Simulation summary

r²SCAN ΔSCF gives sulfur incorporated on the oxygen sublattice complexed with interstitial sodium (S(O)–Na(i)) in alpha-quartz SiO2 (charge -1, atom: S with 1 Si at 1.99 Å and 1 Na at 2.54 Å, part of the defect) (remark: such values missed their lab check, which had only other elements) a core-level S 2p binding-energy shift (relative to S on O's site at charge 0) of -2.84 eV, an initial-state part of the S 2p shift (relative to S on O's site at charge 0) of -2.73 eV and a final-state (screening) part of the S 2p shift (relative to S on O's site at charge 0) of -0.11 eV.
HSE06 ΔSCF on r²SCAN geometries gives carbon incorporated on the sulfur sublattice (CS) in 2H-WS2 (2H polytype, at the measured lattice, charge 0, atom: S with 3 W at 2.39 to 2.41 Å, 4.0 Å from the defect) (remark: such values missed their lab check, which had only other elements) a core-level S 2p binding-energy shift (relative to the perfect crystal) of -0.08 eV.
PBEsol ΔSCF on r²SCAN geometries predicts that phosphorus incorporated on the sulfur sublattice (PS) in 2H-MoS2 (2H polytype, at the measured lattice, charge -1, atom: S with 3 Mo at 2.39 Å, 3.2 Å from the defect) (remark: such values missed their lab check, which had only other elements) has a core-level S 2p binding-energy shift (relative to the perfect crystal) of -0.46 eV.